Simulation summary

Q: What does HSE06 at r²SCAN's lattice give for interstitial H next to interstitial N in monoclinic HfO2 (space group P21/c) (charge +2, C1 symmetry) (remark: the structure may be metastable in r2SCAN)?
A: The distance H···O (to the nearest acceptor that the defect's H faces) is 2.044 Å and the bond length N-H (at the defect) is 1.027 Å.

Task: estimate the DFT-r2SCAN result for a pair made of an interstitial hydrogen atom and an aluminum substitutional on gallium in β-Ga2O3 (charge +1, at a 6-fold site of Ga, Cs symmetry, atom: the defect's H, with 1 O as neighbours).
Answer: distance H···O (to the nearest acceptor that the O-H faces) 2.2 Å, distance O···O (to the nearest acceptor that the O-H faces) 2.97 Å and angle O-H···O (to the nearest acceptor that the O-H faces) 135 degrees

Task: estimate the DFT-r2SCAN result for an interstitial hydrogen atom in anatase TiO2 (space group I41/amd) (charge +1, Cs symmetry, atom: the defect's H, with 1 O as neighbours).
Answer: distance H···O (to the nearest acceptor that the O-H faces) 2.11 Å, distance O···O (to the nearest acceptor that the O-H faces) 2.6 Å and angle O-H···O (to the nearest acceptor that the O-H faces) 109 degrees

Q: What does DFT-r2SCAN give for interstitial H in rutile GeO2 (space group P42/mnm) (charge +1, Cs symmetry, atom: the defect's H, with 1 O as neighbours)?
A: The distance H···O (to the nearest acceptor that the O-H faces) is 1.92 Å, the distance O···O (to the nearest acceptor that the O-H faces) is 2.91 Å and the angle O-H···O (to the nearest acceptor that the O-H faces) is 172 degrees.

Q: What does DFT-r2SCAN give for an interstitial hydrogen atom in bromellite (BeO) (charge +1, C3v symmetry, atom: the defect's H, with 1 O as neighbours)?
A: The distance H···O (to the nearest acceptor that the O-H faces) is 2.14 Å, the distance O···O (to the nearest acceptor that the O-H faces) is 2.88 Å and the angle O-H···O (to the nearest acceptor that the O-H faces) is 134 degrees.

Q: What does DFT-r2SCAN give for N on O's site next to interstitial H in cubic Sc2O3 (space group Ia-3) (charge 0, C1 symmetry, atom: the defect's H, with 1 N and 3 Sc as neighbours)?
A: The distance H···O (to the nearest acceptor that the N-H faces) is 1.93 Å, the distance N···O (to the nearest acceptor that the N-H faces) is 2.76 Å and the angle N-H···O (to the nearest acceptor that the N-H faces) is 136 degrees.

Task: estimate the DFT-r2SCAN result for a pair made of an interstitial hydrogen atom and an aluminum substitutional on hafnium in ordered Hf0.5Zr0.5O2 (space group Pc) (polar orthorhombic phase, Hf and Zr in alternate (001) planes, charge 0, C1 symmetry, atom: the defect's H, with 1 O, 1 Zr and 1 Hf as neighbours).
Answer: distance H···O (to the nearest acceptor that the O-H faces) 1.87 Å, distance O···O (to the nearest acceptor that the O-H faces) 2.74 Å and angle O-H···O (to the nearest acceptor that the O-H faces) 148 degrees

Q: What does HSE06 at r²SCAN's lattice give for a pair made of an interstitial hydrogen atom and a nitrogen substitutional on oxygen in A-type La2O3 (charge 0, at a 6-fold site of O, C3v symmetry)?
A: The distance H···O (to the nearest acceptor that the defect's H faces) is 2.559 Å and the bond length N-H (at the defect) is 1.020 Å.

Task: estimate the DFT-r2SCAN result for B on Mg's site next to interstitial H in MgO (space group Fm-3m) (charge +2, Cs symmetry, atom: the defect's H, with 1 O as neighbours).
Answer: distance H···O (to the nearest acceptor that the O-H faces) 2.31 Å, distance O···O (to the nearest acceptor that the O-H faces) 3.02 Å and angle O-H···O (to the nearest acceptor that the O-H faces) 130 degrees

Q: What does DFT-r2SCAN give for N on O's site next to interstitial H in wurtzite ZnO (space group P63mc) (charge 0, Cs symmetry, atom: the defect's H, with 1 N as neighbours)?
A: The distance H···O (to the nearest acceptor that the N-H faces) is 2.32 Å, the distance N···O (to the nearest acceptor that the N-H faces) is 3.07 Å and the angle N-H···O (to the nearest acceptor that the N-H faces) is 129 degrees.

Task: estimate the DFT-r2SCAN result for a pair made of a native oxygen interstitial and an interstitial hydrogen atom in InGaZnO4 (space group P2/m) (Ga and Zn ordered in rows, charge -1, C1 but nearly Cs symmetry, atom: the defect's H, with 1 O as neighbours) (remark: the defect has a further local mode, which wasn't calculated).
Answer: distance H···O (to the nearest acceptor that the O-H faces) 1.99 Å, distance O···O (to the nearest acceptor that the O-H faces) 2.59 Å and angle O-H···O (to the nearest acceptor that the O-H faces) 119 degrees

Q: What does DFT-r2SCAN give for a pair made of an interstitial hydrogen atom and a nitrogen substitutional on oxygen in monoclinic ZrO2 (space group P21/c) (charge 0, at a 3-fold site of O, C1 symmetry, atom: the defect's H, with 1 N and 2 Zr as neighbours)?
A: The distance H···O (to the nearest acceptor that the N-H faces) is 2.15 Å, the distance N···O (to the nearest acceptor that the N-H faces) is 2.75 Å and the angle N-H···O (to the nearest acceptor that the N-H faces) is 116 degrees.